At the r²SCAN+U level, LiNiRuO4 in P2/c shows a density of 5.19 g cm⁻³ and a formation energy ΔE_cp relative to the most competing phases of 75 meV atom⁻¹.
In the lab, LuTaO4 (phase not stated) shows a density of 9.75 g/cm³. According to r²SCAN, LuTaO4 in I41/a has a density of 9.81 g cm⁻³, a formation energy ΔE_cp relative to the most competing phases of 14 meV atom⁻¹ and an atomization energy per atom of 7.45 eV atom⁻¹.